DFT results

Ag2 Br3 Cs3 I2 in I4/mmm
functional: r2SCAN+rVV10
electron mass (in the ab plane): 0.30 m_e
electron mass (along c): 10 m_e

SmF3 in Pnma
functional: r2SCAN
electron mass (along c): 1.4 m_e
electron mass (along b): 2.0 m_e
electron mass (along a): 15 m_e

CsYMgS3 in Cmcm
functional: r2SCAN+rVV10
electron mass (along c): 0.53 m_e
electron mass (along a): 0.59 m_e
electron mass (along b): 13 m_e

C₄H₃KO₄ in Pbcm
functional: r2SCAN+rVV10
electron mass (along a): 4.3 m_e
electron mass (along b): 5.6 m_e
electron mass (along c): 23 m_e

C₁₃H₁₂O₂S₂ in P2₁
functional: r2SCAN+rVV10
electron mass (along b): 6.5 m_e
electron mass (at 19° from c): 14 m_e
electron mass (at 19° from the normal to the bc plane): 16 m_e

ordered Ge₀.₃₁₂₅Si₀.₆₈₇₅ in Cm
functional: r2SCAN
electron mass (along b): 0.31 m_e
electron mass (at 3° from a): 0.32 m_e
electron mass (at 3° from the normal to the ab plane): 0.36 m_e

H4 Mg3 O5 in P3̄m1
functional: r2SCAN+rVV10
electron mass (in the ab plane): 0.46 m_e
electron mass (along c): 0.48 m_e

Pa1 S4 Y1 in C2/m
functional: r2SCAN+rVV10
electron mass (along b): 2.6 m_e
electron mass (at 3° from c): 5.3 m_e

TlSbSeS in P-1
functional: r2SCAN+rVV10
electron mass (at 2° from a): 0.19 m_e
electron mass (at 15° from b): 0.37 m_e
electron mass (at 13° from the normal to the ab plane): 1.2 m_e

In3 Pa1 Pb2 Te6 in C2/m
functional: r2SCAN+rVV10
electron mass (along b): 42 m_e
electron mass (at 3° from a): 46 m_e

Hf1 K3 S3 in C2/m
functional: r2SCAN+rVV10
electron mass (at 14° from [10−1]): 1.0 m_e
electron mass (along b): 1.3 m_e
electron mass (at 7° from [101]): 2.7 m_e

LiPaCSe in R-3m
functional: r2SCAN
electron mass (in the ab plane): 1.6 m_e
electron mass (along c): 0.93 m_e

Ge3 Se2 Te1 in P2₁/m
functional: r2SCAN+rVV10
electron mass (along b): 0.17 m_e
electron mass (at 2° from a): 0.23 m_e
electron mass (at 2° from the normal to the ab plane): 0.40 m_e

Ga1 Sb3 Sr3 in Cmce
functional: r2SCAN+rVV10
electron mass (along c): 0.37 m_e
electron mass (along b): 0.40 m_e
electron mass (along a): 0.56 m_e

Ca2 O4 Si1 in P2₁/c
functional: r2SCAN
electron mass (at 14° from the normal to the ab plane): 0.49 m_e
electron mass (across that direction): 0.51 m_e

SiP in C2/m
functional: r2SCAN+rVV10
electron mass (at 17° from the normal to the ab plane): 0.33 m_e
electron mass (along b): 0.44 m_e
electron mass (at 17° from a): 1.5 m_e